When Rh4SiP in R-3m is calculated with DFT-PBEsol, the wavenumber of the lowest-lying optical phonon at the Brillouin zone centre (negative if imaginary) is 144.5 1/cm, the basal-plane ρe-ph at 300 K is 6.451 micro-ohm cm, the phonon resistivity ρph parallel to c at T = 300 K is 5.904 micro-ohm cm, the λe-ph is 0.302 and the electronic MFP λe (T = 300 K) is 13.09 nm.
When Sr3Na3AsSb2 in P-62m (at a pressure of 4.5 GPa) is calculated with DFT-PBEsol, the wavenumber of the lowest-lying optical phonon at the Brillouin zone centre (negative if imaginary) is 96.13 1/cm.